| formula | symmetry | lab value | method | result |
|---|---|---|---|---|
| orthorhombic SnWO₄ | #52 | - | r2SCAN+rVV10, averaged at 300 K | mean hole effective mass mh* 2.40 m₀ |
| tetragonal AcSI | #129 | - | r2SCAN, averaged at 300 K | mean hole effective mass mh* 1.12 m₀ |
| monoclinic HgPtSeS | #8 | - | a calculation of effective masses (r2SCAN on HSE06's structure, without spin-orbit coupling) | mean hole effective mass mh* 0.72 m₀; electron DOS mass 1.59 m₀; minimum directional electron effective mass 0.25 m₀; effective electron mass mn* in the direction of largest mass 2.31 m₀; vertical energy gap from the conduction band edge to the next band up 1.23 eV; DOS effective mass md* for holes 2.95 m₀ |
| orthorhombic PdSiS₃ | #51 | - | a calculation of effective masses (r2SCAN on HSE06+D3's structure, without spin-orbit coupling) | mean hole effective mass mh* 1.23 m₀; electron DOS mass 0.71 m₀; minimum directional electron effective mass 0.32 m₀; effective electron mass mn* in the direction of largest mass 0.83 m₀; vertical energy gap from the conduction band edge to the next band up 0.91 eV; DOS effective mass md* for holes 2.32 m₀ |
| γ-Si₃N₄ | #227 | Si3N4 (amorphous): electron mass 0.5 m_e (film, approximate value) | a calculation of effective masses (r2SCAN on HSE06's structure, without spin-orbit coupling) | mean hole effective mass mh* 0.89 m₀; electron DOS mass 0.84 m₀; minimum directional electron effective mass 0.40 m₀; effective electron mass mn* in the direction of largest mass 0.40 m₀; vertical energy gap from the conduction band edge to the next band up 0.00 eV; DOS effective mass md* for holes 7.16 m₀ |
| rhombohedral Li₆Ca₂CdO₆ | #148 | - | r2SCAN, averaged at 300 K | mean hole effective mass mh* 4.66 m₀ |
| tetragonal BeGa₂Se₄ | #121 | - | r2SCAN, averaged at 300 K | mean hole effective mass mh* 0.71 m₀ |
| monoclinic Zr₃I₂Br₄ | #8 | - | r2SCAN, averaged at 300 K | mean hole effective mass mh* 0.68 m₀ |
| HfZrN2I2 | Pmm2 | - | r2SCAN+D4, averaged at 300 K | mean hole effective mass mh* 0.46 m₀ |
| SiAsH | P3m1 | - | a calculation of effective masses (r2SCAN on HSE06+D3's structure, without spin-orbit coupling) | mean hole effective mass mh* 0.64 m₀; electron DOS mass 1.26 m₀; minimum directional electron effective mass 0.22 m₀; effective electron mass mn* in the direction of largest mass 0.70 m₀; vertical energy gap from the conduction band edge to the next band up 1.92 eV; DOS effective mass md* for holes 0.90 m₀ |
| trigonal Sr₂Pb₂Al₂O₇ | #164 | - | a calculation of effective masses (r2SCAN on HSE06's structure, without spin-orbit coupling) | mean hole effective mass mh* 2.20 m₀; electron DOS mass 0.80 m₀; minimum directional electron effective mass 0.43 m₀; effective electron mass mn* in the direction of largest mass 0.76 m₀; vertical energy gap from the conduction band edge to the next band up 2.01 eV; DOS effective mass md* for holes 3.60 m₀ |
| 1T-GeS2 | P-3m1 | - | r2SCAN+D4, averaged at 300 K | mean hole effective mass mh* 0.57 m₀ |
| CaGa2Ge2O8 | P-1 | - | r2SCAN, averaged at 300 K | mean hole effective mass mh* 6.19 m₀ |
| TlSn2I5 | I4/mcm | - | r2SCAN+rVV10, averaged at 300 K | mean hole effective mass mh* 1.14 m₀ |
| tetragonal LaCd₂SbO₆ | #86 | - | r2SCAN, averaged at 300 K | mean hole effective mass mh* 2.99 m₀ |
| hexagonal Sr₃(BO₃)P | #194 | - | r2SCAN, averaged at 300 K | mean hole effective mass mh* 1.16 m₀ |
| TlCuHfSe3 | Cmcm | - | a calculation of effective masses (r2SCAN on HSE06's structure, without spin-orbit coupling) | mean hole effective mass mh* 0.55 m₀; electron DOS mass 1.25 m₀; minimum directional electron effective mass 0.24 m₀; effective electron mass mn* in the direction of largest mass 4.51 m₀; vertical energy gap from the conduction band edge to the next band up 0.13 eV; DOS effective mass md* for holes 1.31 m₀ |
| triclinic MnBr₃ | #2 | - | r2SCAN+rVV10, averaged at 300 K | mean hole effective mass mh* 7.14 m₀ |
| tetragonal ZnInPS | #113 | - | a calculation of effective masses (r2SCAN on HSE06's structure, without spin-orbit coupling) | mean hole effective mass mh* 0.52 m₀; electron DOS mass 0.13 m₀; minimum directional electron effective mass 0.14 m₀; effective electron mass mn* in the direction of largest mass 0.14 m₀; vertical energy gap from the conduction band edge to the next band up 1.10 eV; DOS effective mass md* for holes 1.74 m₀ |
| tetragonal MnBr₂ | #122 | - | r2SCAN+U, averaged at 300 K | mean hole effective mass mh* 4.49 m₀ |
| orthorhombic Sr₃SnSeS₃ | #31 | - | a calculation of effective masses (r2SCAN on HSE06's structure, without spin-orbit coupling) | mean hole effective mass mh* 0.17 m₀; electron DOS mass 0.71 m₀; minimum directional electron effective mass 0.11 m₀; effective electron mass mn* in the direction of largest mass 19.49 m₀; vertical energy gap from the conduction band edge to the next band up 0.38 eV; DOS effective mass md* for holes 0.54 m₀ |
| rhombohedral Th₂Sn₂N₂S₃ | #166 | - | a calculation of effective masses (r2SCAN on HSE06's structure, without spin-orbit coupling) | mean hole effective mass mh* 0.38 m₀; electron DOS mass 2.05 m₀; minimum directional electron effective mass 0.68 m₀; effective electron mass mn* in the direction of largest mass 2.08 m₀; vertical energy gap from the conduction band edge to the next band up 0.69 eV; r²SCAN hole DOS mass mdh 0.36 m₀ |
| Si3As2PCl3 | P31m | - | r2SCAN+rVV10, averaged at 300 K | mean hole effective mass mh* 0.60 m₀ |
| tetragonal AgHg₂AsBr₂ | #122 | - | r2SCAN+rVV10, averaged at 300 K | mean hole effective mass mh* 1.24 m₀ |